formula	symmetry	system	theory	remark	result	experimental value
In₉SnBi₂	P4/mmm	-	v2-sregTM	-	density of states within about 0.4 eV of the Fermi level 0.535 states/eV per atom	-
SrCu₂O₃	Cmmm	point defect Li(Cu), substitution level 1/12	vdW-DF2	-	density of states within about 0.4 eV of the Fermi level 0.294 states/eV per atom	-
AlB2-type CrB₂(112̄0)	P6/mmm	7.4-Å-thick slab	LDA	-	work function 5.80 eV	CrB2 (P6/mmm): work function 3.36 eV (probably effective work function, thermionic emission)
TiAlV₂C₄	P1̄	neutral point defect v(Al), 32 atoms per supercell, pure elements as reference	r²SCAN+rVV10	-	formation energy 4.33 eV	-
Al₂Ga₃NP₄	C2	-	r²SCAN+D4	doubtful: it includes the strain energy of another functional's geometry	energy of mixing from Al5NP4 and Ga5NP4 in the I-4 structure -15.93 meV/atom	-
Cu3Si2	R-3m	neutral Cu vacancy (next to 6 Cu and 6 Si), 35-atom cell, Si-rich	PBEsol	-	formation energy 0.60 eV	-
CdF₂	P4₂/mnm	point defect In(Cd), substitution level 1/8	LDA	doubtful: it includes the strain energy of another functional's geometry	substitution energy -0.34 eV	-
SrGeV2O8	C2/m	-	r2SCAN	-	volume 13.8 Å³/atom	-
RuCo₆(101̄1)	R3̄	8.3-Å-thick slab	r2SCAN	-	surface energy 2.68 J/m2	-
TiTaO₄	P2₁/c	-	HSE06	-	largest spin moment on one atom 0.743 μB	-
Ag₂CuAl₄	Cm	-	PBEsol	-	density of states within about 0.4 eV of the Fermi level 0.319 states/eV per atom	-
Ni₃Au₂CuSn₆(112̄0)	P3̄1m	3.5-Å-thick slab	PBEsol	-	work function 4.55 eV	-